DFT results

At the r2SCAN level, In3Al2PSb4 in Cm, #8 (sheared by +1.5% between the [010] and [001] axes) shows an E_strain of 0.539 meV per atom and a tangential stress of 0.378 GPa.

At the PET-OMat-S (machine-learned potential) level, Pd6NiBi in P4/mmm, #123 (-1% [001] uniaxial strain) shows an E_strain of 0.265 meV per atom and a uniaxial stress σ (positive in tension) of -0.528 GPa.